Computed values

Within rev-vdW-DF2, SiMeCl3 adsorbed on bare Ru(0001) (associative (non-dissociative) adsorption at 0.99 nm⁻²) (remark: at best metastable, as a reacted form is lower in r2SCAN+rVV10) is found to have a shortest adsorbate–surface Cl–Ru distance of 2.62 Å.